## ordered Sc0.5Ga0.5N (10-10) surface (R-3m), t_film = 4.5 Å
r²SCAN results
specific surface energy: 2.39 J/m2

## Be2Cd2Zn3S7 (Cm)
B3PW91 results
calculated largest spacing between adjacent energy levels near the Fermi level: 3.519 eV
calculated gap between the highest occupied and lowest unoccupied levels: 3.519 eV

## CdMgZnO3 (Cmc21)
PBEsol results
heat of formation: -1.73 eV per atom

## CsC2N5 (001) surface (C2/c), t_film = 6.0 Å
HSE06 results
specific surface energy: 0.05 J/m2

## Mn6Al11Tl (C2/m), near configuration
HSE06 results
remark: not the ground state
density of electronic states g(E) within roughly 0.4 eV on either side of the Fermi level: 0.399 states/eV per atom
spin polarization near the Fermi level: -23.51 %
net spin magnetisation per cell: 38.49 μ_B
maximum local spin moment: 3.728 μ_B

## Pd6AlSn2 (P-62m)
HSE06 results
density of electronic states g(E) within roughly 0.4 eV on either side of the Fermi level: 0.260 states/eV per atom

## B1 InN
SevenNet-0 (machine-learned potential) results
polycrystalline longitudinal sound velocity: 5.585 km s⁻¹
S-wave velocity of the polycrystalline material: 2.885 km s⁻¹
θD^el: 408.2 K
expt.: InN (P63mc): Debye temperature = 660 K (calorimetric, fit over narrow temperature range, heat capacity Debye fit)

## TiNi4P2 (001) surface (P42/mnm), t_film = 7.0 Å
PBEsol results
specific surface energy: 2.23 J/m2

## TiS2 (I41/amd), Ag substitutional on Ti, substituted fraction x = 1/8
PBEsol+DMFT results
largest screened d-shell local moment in the paramagnetic phase: 0.066 μ_B
max. instantaneous d moment: 1.413 μ_B

## Ti4MoC5 (R-3m)
SevenNet-0 (machine-learned potential) results
single-crystal elastic constant C44: 155.6 GPa
νH: 0.296

## CuAlGe (F-43m)
PBEsol results
single-crystal elastic constant C44: 47.45 GPa
νH: 0.337
polycrystalline longitudinal sound velocity: 5.081 km s⁻¹
S-wave velocity of the polycrystalline material: 2.518 km s⁻¹
θD^el: 335.6 K

## cubic Si3N4, Rh substitutional on Si (4-fold site), doped with 16.7% rhodium
TASK results
remark: doubtful: the moment doesn't fit the electron count, so bands are partly filled on this k-mesh
net spin magnetisation per cell: 0.758 μ_B
maximum local spin moment: 0.551 μ_B